crystal; symmetry; case; theory; remark; result
RhAl6Ge2; #157; -; HISS; -; density of states within about 0.4 eV of the Fermi level 0.164 states/eV per atom
Pt3Bi2Se2; #199; P on the Se site (P(Se)), 1 in 8; r²SCAN+SOC; -; density of states within about 0.4 eV of the Fermi level 0.320 states/eV per atom
MgCu4Bi; #216; Mn on the Cu site (Mn(Cu)), 1 in 16; DFT-LDA; doubtful; density of states within about 0.4 eV of the Fermi level 0.382 states/eV per atom
Hf4RhZn; #123; Ti on the Hf site (Ti(Hf)) (13-fold site), 1 in 16; AM05; -; density of states within about 0.4 eV of the Fermi level 0.688 states/eV per atom
Co2NiCu3; #156; Fe on the Cu site (Fe(Cu)) (site 1 of 6), 16.7% Fe; HSE06 hybrid DFT; -; "density of states within about 0.4 eV of the Fermi level 0.397 states/eV per atom; spin polarisation near the Fermi level -44.49 %; net spin moment of the cell 12.32 μB; largest spin moment on one atom 3.152 μB"
Fe2AlSi; Pm-3m; neutral Si vacancy (site 1 of 2), 32-atom cell; DFT-LDA; -; "density of states within about 0.4 eV of the Fermi level 0.804 states/eV per atom; spin polarisation near the Fermi level -37.42 %; net spin moment of the cell 7.465 μB; largest spin moment on one atom 0.896 μB"
TiCoSn; #62; Cd on the Sn site (Cd(Sn)), 1 in 8; r²SCAN+rVV10; doubtful: the average over energy may be far from the value at the Fermi level itself, and can even change the other way; density of states within about 0.4 eV of the Fermi level 0.547 states/eV per atom
Ba2PdZn4Ge3; #21; In on the Zn site (In(Zn)) (site 1 of 3), 1 in 12; DFT (PBEsol); -; density of states within about 0.4 eV of the Fermi level 0.286 states/eV per atom
Ti8AgAuGa6; #139; -; optB88-vdW; -; density of states within about 0.4 eV of the Fermi level 0.821 states/eV per atom
CrIrPt2; #123; -; r2SCAN meta-GGA; -; "density of states within about 0.4 eV of the Fermi level 0.957 states/eV per atom; spin polarisation near the Fermi level 49.34 %; largest spin moment on one atom 2.921 μB"
ordered Ta0.5Nb2.5Ir; #115; -; HSE06 hybrid DFT; -; density of states within about 0.4 eV of the Fermi level 0.481 states/eV per atom
ZrTaMo2S8; #187; -; GFN1-xTB (tight binding); doubtful: it relaxed to a cell whose proportions differ from the given one's by over 8%; density of states within about 0.4 eV of the Fermi level 0.319 states/eV per atom
BaMg6Ag2; P4/mmm; In substituting for Mg (site 2 of 3), 8.33% In; r2SCAN meta-GGA; -; density of states within about 0.4 eV of the Fermi level 0.463 states/eV per atom
Ca4MgIn3; #166; Hg on the In site (Hg(In)) (14-fold site), 1 in 12; v2-sregTM; -; density of states within about 0.4 eV of the Fermi level 0.507 states/eV per atom
orthorhombic Cu2GeSe3; Imm2; Mo substituting for Cu, 25% Mo; DFT-LDA; -; density of states within about 0.4 eV of the Fermi level 0.349 states/eV per atom
L12 TaRh3; #221; Sb on the Ta site (Sb(Ta)), 1 in 8; HSE06 hybrid DFT; -; density of states within about 0.4 eV of the Fermi level 0.383 states/eV per atom